Formula, Space group, System, Method, Remark, Result
Ga4Al2P3As3, "Cm, No. 8", +2% uniaxial strain along [010], PET-OMat-S (machine-learned potential), -, strain-induced change in total energy 2.934 meV/atom; longitudinal stress in uniaxial tension (+) or compression (−) 2.113 GPa
W3MoSe6Te2, "Pm, No. 6", -0.8% biaxial strain in the (001) plane, SevenNet-l3i5+D3(BJ) (machine-learned potential), -, strain-induced change in total energy 1.561 meV/atom; average in-plane stress (σxx + σyy)/2 (tensile > 0) -1.486 GPa
NaLaTi2O6, "Amm2, No. 38", -1.2% biaxial strain in the (010) plane, SevenNet-0+D3(BJ) (machine-learned potential), -, strain-induced change in total energy 3.392 meV/atom; average in-plane stress (σxx + σyy)/2 (tensile > 0) -3.974 GPa
Ruddlesden–Popper Li2SrNb2O7, "I4/mmm, No. 139", -3% biaxial strain in the (001) plane, GGA-PBEsol, -, strain-induced change in total energy 23.74 meV/atom; average in-plane stress (σxx + σyy)/2 (tensile > 0) -10.74 GPa
WMoS3Se, "P3m1, No. 156", -1.5% uniaxial strain along [0001], PET-OMat-S+D3(BJ) (machine-learned potential), -, strain-induced change in total energy 0.784 meV/atom; longitudinal stress in uniaxial tension (+) or compression (−) -0.971 GPa
BiSbSeTe2, -, "2D sheet, +2% biaxial strain in its plane", RPBE, -, "strain-induced change in total energy 5.633 meV/atom; average in-plane stress σ2D (+ tensile, − compressive) 1.358 N/m"
Sc2InN3, "Immm, No. 71", "+2.4% biaxial strain in the (001) plane, other dimensions held", GGA-PBEsol, -, strain-induced change in total energy 18.98 meV/atom; average in-plane stress (σxx + σyy)/2 (tensile > 0) 10.60 GPa
MgCdSTe, P3m1, "+3% biaxial strain in the (0001) plane, other dimensions held", PBE+D3(BJ), -, strain-induced change in total energy 15.95 meV/atom; average in-plane stress (σxx + σyy)/2 (tensile > 0) 2.731 GPa
MgCu4Sn, "F-43m, No. 216", +1.5% uniaxial strain along [110], PET-OMAD-S (machine-learned potential), -, strain-induced change in total energy 1.326 meV/atom; longitudinal stress in uniaxial tension (+) or compression (−) 1.964 GPa
Cd3SeTe2, "P3m1, No. 156", -1% uniaxial strain along [0001], r²SCAN, -, strain-induced change in total energy 0.612 meV/atom; longitudinal stress in uniaxial tension (+) or compression (−) -0.519 GPa
In3GaTeSe3, "P3m1, No. 156", -3.6% uniaxial strain along [1-100], PET-OMat-S+D3(BJ) (machine-learned potential), -, strain-induced change in total energy 6.154 meV/atom; longitudinal stress in uniaxial tension (+) or compression (−) -1.865 GPa
CsAlO2, Fd-3m, +1% biaxial strain in the (001) plane, GGA-PBE, -, strain-induced change in total energy 0.682 meV/atom; average in-plane stress (σxx + σyy)/2 (tensile > 0) 0.942 GPa
Ti3NbCo12, "Cmmm, No. 65", "-2.25% biaxial strain in the (010) plane, other dimensions held", PET-OMat-S (machine-learned potential), -, strain-induced change in total energy 17.61 meV/atom; average in-plane stress (σxx + σyy)/2 (tensile > 0) -11.74 GPa
Zn2SnGeO6, "R3, No. 146", -2.4% biaxial strain in the (0001) plane, DFT-LDA, doubtful, strain-induced change in total energy 16.51 meV/atom
Sc8InGaAl2N12, "P-1, No. 2", -1.5% biaxial strain in the (001) plane, PET-OMat-S (machine-learned potential), -, strain-induced change in total energy 7.441 meV/atom; average in-plane stress (σxx + σyy)/2 (tensile > 0) -7.364 GPa
Ga2NP, P3m1, "+1.5% uniaxial strain along [11-20], other dimensions held", GGA-PBE, -, strain-induced change in total energy 1.724 meV/atom; longitudinal stress in uniaxial tension (+) or compression (−) 2.437 GPa
MgZnO2, "P3m1, No. 156", -1.5% uniaxial strain along [0001], GGA-PBEsol, -, strain-induced change in total energy 0.920 meV/atom; longitudinal stress in uniaxial tension (+) or compression (−) -1.478 GPa
Ni4GeSi3, Pm, -1.2% biaxial strain in the (010) plane, SevenNet-l3i5 (machine-learned potential), -, strain-induced change in total energy 1.229 meV/atom; average in-plane stress (σxx + σyy)/2 (tensile > 0) -1.345 GPa
PbSnO2, -, "2D sheet, +0.75% uniaxial strain along a shortest lattice vector", MACE-MPA-0 (machine-learned potential), -, "strain-induced change in total energy 0.006 meV/atom; σ2D (uniaxial, tensile positive) 0.006 N/m"
wurtzite InP, P63mc, +1.6% uniaxial strain along [1-100], r²SCAN, -, strain-induced change in total energy 1.734 meV/atom; longitudinal stress in uniaxial tension (+) or compression (−) 1.502 GPa
Ga4P2SbAs, Cm, +1.2% biaxial strain in the (001) plane, GGA-PBEsol, -, strain-induced change in total energy 2.463 meV/atom; average in-plane stress (σxx + σyy)/2 (tensile > 0) 1.531 GPa
InGaNAs, "R3m, No. 160", -2% biaxial strain in the (11-20) plane, DFT-LDA, doubtful, strain-induced change in total energy 4.601 meV/atom
Ge7Si, "C2/m, No. 12", +1% biaxial strain in the (001) plane, GFN1-xTB (tight binding), -, strain-induced change in total energy 1.968 meV/atom; average in-plane stress (σxx + σyy)/2 (tensile > 0) 1.247 GPa
HfW3Mo2N6, "P-3m1, No. 164", -1% biaxial strain in the (0001) plane, MACE-MPA-0 (machine-learned potential), -, strain-induced change in total energy 5.080 meV/atom; average in-plane stress (σxx + σyy)/2 (tensile > 0) -8.120 GPa
argutite (GeO2), -, +0.8% uniaxial strain along [100], rigid-ion Morse (force field), -, strain-induced change in total energy 0.623 meV/atom; longitudinal stress in uniaxial tension (+) or compression (−) 2.652 GPa
PbGe3Se4, "Cm, No. 8", -2% biaxial strain in the (010) plane, GGA-PBEsol, -, strain-induced change in total energy 6.073 meV/atom; average in-plane stress (σxx + σyy)/2 (tensile > 0) -2.032 GPa
RuIr3O8, C2/m, +1.5% shear strain between [001] and [100], PET-MAD-S 1.6 (machine-learned potential), -, strain-induced change in total energy 1.699 meV/atom; σ_shear 3.390 GPa
SiGe, "R3m, No. 160", -3% biaxial strain in the (11-20) plane, GFN1-xTB (tight binding), -, strain-induced change in total energy 19.62 meV/atom; average in-plane stress (σxx + σyy)/2 (tensile > 0) -4.431 GPa
PbZrO3, "P4mm, No. 99", "+2% biaxial strain in the (001) plane, other dimensions held", GGA-PBEsol, doubtful, strain-induced change in total energy 10.21 meV/atom
CdAs2, "I4_122, No. 98", -1% biaxial strain in the (001) plane, PBEsol+D3(BJ), -, strain-induced change in total energy 0.974 meV/atom; average in-plane stress (σxx + σyy)/2 (tensile > 0) -0.624 GPa
GaAlP2, "P3m1, No. 156", -0.5% uniaxial strain along [0001], GFN1-xTB (tight binding), -, strain-induced change in total energy 0.230 meV/atom; longitudinal stress in uniaxial tension (+) or compression (−) -0.675 GPa
La2NCl3, "Ibam, No. 72", +1% biaxial strain in the (001) plane, PET-MAD-S 1.6 (machine-learned potential), -, strain-induced change in total energy 1.366 meV/atom; average in-plane stress (σxx + σyy)/2 (tensile > 0) 0.874 GPa